Calculated properties

| formula | method | remark | reaction energy with each species adsorbed separately [eV] |
|---|---|---|---|
| reaction Ta(NH3)Cp(CO)2* → TaCp(CO)2* + NH3* on N-terminated ε-TaN(10-11) | RPBE//rev-vdW-DF2 | this method puts whole depositions too far uphill; a bond is so stretched that an adsorbate may be little more than its pieces; a pose with a barely broken bond is lower | -1.04 |